MACE-MPA-0 (machine-learned potential) run on AuAlTi2O6 (P4/mmm), at 3 GPa finished: volume per atom = 11 A^3/atom
PET-OMAD-S (machine-learned potential) run on In3Ga2SbAs4 (Cm) finished: volume per atom = 27 A^3/atom
SevenNet-0 (machine-learned potential) run on IrCo2PdGa4 (C2/m), R-3m atomic arrangement finished: volume per atom = 13 A^3/atom
r2SCAN+D3(BJ) run on ordered HfS1.2Te0.8 (P3m1), +0.75% equibiaxial strain in (0001) finished: volume per atom = 26 A^3/atom
SevenNet-l3i5 (machine-learned potential) run on FeCu12In3 (P4/mmm), +3% [100] uniaxial strain finished: volume per atom = 14 A^3/atom
r2SCAN meta-GGA run on CsNaTeSe (P3m1) finished: volume per atom = 41 A^3/atom
GGA-PBEsol run on PbZrTi2O7 (P21/m) finished: volume per atom = 13 A^3/atom
r2SCAN meta-GGA run on SrTiV2O8 (P-3m1), initially P-3 finished: volume per atom = 15 A^3/atom
PET-MAD-S 1.6 (machine-learned potential) run on TaW3Cu2 (Cmmm), +1.5% [010] uniaxial strain finished: volume per atom = 15 A^3/atom
r2SCAN meta-GGA run on HfZrZnCuSn4 (Pmm2) finished: volume per atom = 20 A^3/atom
optB86b-vdW run on SnTiBr6 (Fm-3m) finished: volume per atom = 40 A^3/atom
r2SCAN meta-GGA run on Ba2SnTiO6 (Fm-3m), -1.5% uniaxial strain along [110] finished: volume per atom = 13 A^3/atom
GGA-PBEsol run on Si7C3 (Cm) finished: volume per atom = 14 A^3/atom
GGA-PBEsol run on MnCo2Ga3 (P4/mmm), at 8 GPa finished: volume per atom = 11 A^3/atom
r2SCAN meta-GGA run on CGe2Si5 (Pmm2) finished: volume per atom = 18 A^3/atom
r2SCAN+rVV10 run on C4H6O2Se2 (P-1) finished: volume per atom = 11 A^3/atom
PET-OMAD-S (machine-learned potential) run on Pb4SSe2Te (C2/m), +0.75% equibiaxial strain in (001) finished: volume per atom = 29 A^3/atom
r2SCAN+D3(BJ) run on C14N2H6TeSe (P1) finished: volume per atom = 12 A^3/atom
GGA-PBEsol run on Li4Zn3 (R-3m), initially R-3m finished: volume per atom = 15 A^3/atom
EAM (force field) run on Zr3PdNiCuAl3 (P-6), -0.75% equibiaxial strain in (11-20) finished: volume per atom = 17 A^3/atom
SevenNet-0 (machine-learned potential) run on Cs3In3P2 (R-3m) (remark: doubtful: it relaxed to a cell whose proportions differ from the given one's by over 8%) finished: volume per atom = 36 A^3/atom
GGA-PBEsol run on Ti8Fe6CoIr (I4/mmm) finished: volume per atom = 13 A^3/atom
r2SCAN+rVV10 run on HfTaSe4 (P-3m1) finished: volume per atom = 24 A^3/atom
SevenNet-0 (machine-learned potential) run on Ti3TaCu3 (R3m) finished: volume per atom = 15 A^3/atom